First-principles data

* VCuNi (space group P-6m2), on the lattice of VPtNi: DFT-r2SCAN (remark: doubtful) net magnetization 0.10 μ_B/atom